With rSCAN, we obtain for ScSnO2 (R-3m) an electronic DOS in a window of about ±0.2 eV centered on the Fermi energy of 0.098 states/eV per atom.
With rMGGAC, we obtain for Ni₂Al₃ (I4/mmm, tetragonal) an electronic DOS in a window of about ±0.2 eV centered on the Fermi energy of 0.278 states/eV per atom.
With AM05, we obtain for Ni₂CuZn (C2/m, monoclinic) an electronic DOS in a window of about ±0.2 eV centered on the Fermi energy of 0.725 states/eV per atom, an avg. Fermi velocity vF of 3.982 10⁵ m/s and a largest local magnetic moment (spin contribution) of 0.000 μB.
Calculations on ZrNiCuAl (F4̄3m, cubic) with LDA yield an electronic DOS in a window of about ±0.2 eV centered on the Fermi energy of 0.453 states/eV per atom and an avg. Fermi velocity vF of 3.804 10⁵ m/s.
Calculations on Sr₂Cu₃Ge (R3̄m, rhombohedral) with PBEsol+SOC yield an electronic DOS in a window of about ±0.2 eV centered on the Fermi energy of 0.462 states/eV per atom.
With BLYP, we obtain for W4Ni3 (P6/mmm) (on the lattice of Ta4Ni3) an electronic DOS in a window of about ±0.2 eV centered on the Fermi energy of 1.280 states/eV per atom.
Calculations on Co₂TaSi₂ (I4/mmm, tetragonal) with MS2 yield an electronic DOS in a window of about ±0.2 eV centered on the Fermi energy of 0.402 states/eV per atom.
Calculations on Hf₄RuAl (I422, tetragonal) with rVV10 yield an electronic DOS in a window of about ±0.2 eV centered on the Fermi energy of 1.025 states/eV per atom.